First-principles data

1. zirconium nickel germanide Zr4NiGe in I422: r2SCAN zirconium 4d density of states at the Fermi energy per eV per zirconium atom 1.13, nickel 3d density of states at the Fermi energy per eV per nickel atom 0.62, germanium 4s density of states at the Fermi energy per eV per germanium atom 0.012, germanium 4p density of states at the Fermi energy per eV per germanium atom 0.24
2. Ge11Si18P3 in P1: r2SCAN germanium 4s density of states at the Fermi energy per eV per germanium atom 0.072, germanium 4p density of states at the Fermi energy per eV per germanium atom 0.11, silicon 3p density of states at the Fermi energy per eV per silicon atom 0.13, phosphorus 3p density of states at the Fermi energy per eV per phosphorus atom 0.13
3. magnesium cobalt aluminum germanide Mg3CoAl3Ge2 in P-62m: r2SCAN cobalt 3d density of states at the Fermi energy per eV per cobalt atom 0.31, aluminum 3p density of states at the Fermi energy per eV per aluminum atom 0.15, germanium 4s density of states at the Fermi energy per eV per germanium atom 0.012, germanium 4p density of states at the Fermi energy per eV per germanium atom 0.43
4. KCuZrTe2Se in Cmcm: r2SCAN+rVV10 copper 3d density of states at the Fermi energy per eV per copper atom 0.010, zirconium 4d density of states at the Fermi energy per eV per zirconium atom 0.079, tellurium 5s density of states at the Fermi energy per eV per tellurium atom 0.00, tellurium 5p density of states at the Fermi energy per eV per tellurium atom 0.015, selenium 4p density of states at the Fermi energy per eV per selenium atom 0.011
5. La6Rh2Sn in C2/m: r2SCAN lanthanum 5d density of states at the Fermi energy per eV per lanthanum atom 0.86, lanthanum 4f density of states at the Fermi energy per eV per lanthanum atom 0.11, rhodium 4d density of states at the Fermi energy per eV per rhodium atom 0.21, tin 5s density of states at the Fermi energy per eV per tin atom 0.018, tin 5p density of states at the Fermi energy per eV per tin atom 0.29
6. lanthanum cobalt palladium phosphide La2Co2PdP4 in P-4m2: r2SCAN lanthanum 5d density of states at the Fermi energy per eV per lanthanum atom 0.25, lanthanum 4f density of states at the Fermi energy per eV per lanthanum atom 0.077, cobalt 3d density of states at the Fermi energy per eV per cobalt atom 0.51, palladium 4d density of states at the Fermi energy per eV per palladium atom 0.25, phosphorus 3p density of states at the Fermi energy per eV per phosphorus atom 0.21
7. WMnPd14 in P4/mmm: r2SCAN tungsten 5d density of states at the Fermi energy per eV per tungsten atom 1.00, manganese 3d density of states at the Fermi energy per eV per manganese atom 0.18, palladium 4d density of states at the Fermi energy per eV per palladium atom 0.75
8. Sc2SnO2 in I4/mmm: r2SCAN scandium 3d density of states at the Fermi energy per eV per scandium atom 0.13, tin 5s density of states at the Fermi energy per eV per tin atom 0.048, tin 5p density of states at the Fermi energy per eV per tin atom 0.49, oxygen 2p density of states at the Fermi energy per eV per oxygen atom 0.021
9. intermetallic WNi6Au in P4/mmm: r2SCAN tungsten 5d density of states at the Fermi energy per eV per tungsten atom 0.33, nickel 3d density of states at the Fermi energy per eV per nickel atom 0.34, gold 5d density of states at the Fermi energy per eV per gold atom 0.21
10. intermetallic Mg2AuZn6 in C2/m: r2SCAN gold 5d density of states at the Fermi energy per eV per gold atom 0.033, zinc 3d density of states at the Fermi energy per eV per zinc atom 0.005
11. strontium palladium copper silicide Sr2Pd3CuSi2 in P3m1: r2SCAN strontium 4d density of states at the Fermi energy per eV per strontium atom 0.36, palladium 4d density of states at the Fermi energy per eV per palladium atom 0.26, copper 3d density of states at the Fermi energy per eV per copper atom 0.14, silicon 3p density of states at the Fermi energy per eV per silicon atom 0.69
12. lanthanum rhodium antimonide La8RhSb2 in C2/m: r2SCAN lanthanum 5d density of states at the Fermi energy per eV per lanthanum atom 0.81, lanthanum 4f density of states at the Fermi energy per eV per lanthanum atom 0.077, rhodium 4d density of states at the Fermi energy per eV per rhodium atom 0.11, antimony 5s density of states at the Fermi energy per eV per antimony atom 0.012, antimony 5p density of states at the Fermi energy per eV per antimony atom 0.095
13. Pd4InSe8 in F-43m: r2SCAN palladium 4d density of states at the Fermi energy per eV per palladium atom 0.69, indium 5s density of states at the Fermi energy per eV per indium atom 0.070, indium 5p density of states at the Fermi energy per eV per indium atom 0.31, selenium 4p density of states at the Fermi energy per eV per selenium atom 0.64
14. intermetallic Hf6FeZn5 in Immm: r2SCAN hafnium 5d density of states at the Fermi energy per eV per hafnium atom 0.77, iron 3d density of states at the Fermi energy per eV per iron atom 0.69, zinc 3d density of states at the Fermi energy per eV per zinc atom 0.012
15. Mg5CuAu6 in Immm: r2SCAN copper 3d density of states at the Fermi energy per eV per copper atom 0.092, gold 5d density of states at the Fermi energy per eV per gold atom 0.048
16. intermetallic Ti2AuGa in Cmmm: r2SCAN titanium 3d density of states at the Fermi energy per eV per titanium atom 0.81, gold 5d density of states at the Fermi energy per eV per gold atom 0.13, gallium 4s density of states at the Fermi energy per eV per gallium atom 0.016, gallium 4p density of states at the Fermi energy per eV per gallium atom 0.13